{"compound": "K2SnCl2F4", "space_group": "I4/mmm, No. 139", "method": "r2SCAN meta-GGA", "highest zone-centre vibrational wavenumber excluding the longitudinal-optical (LO) shift [cm^-1]": 535, "phonon frequency ω of the strongest Raman-active mode with 120 < ω < 400 cm⁻¹ [cm^-1]": 272, "Raman efficiency of the most intense line between 120 and 400 cm⁻¹ [10⁻⁹ per cm and steradian]": 53.0, "combined scattering efficiency of all Raman peaks from 120 to 400 cm⁻¹ (longitudinal optical phonons omitted) [10⁻⁹ per cm and steradian]": 72.1, "peak area of the strongest Raman mode in the 120–400 cm⁻¹ region normalized to the area of the entire spectrum [%]": 32}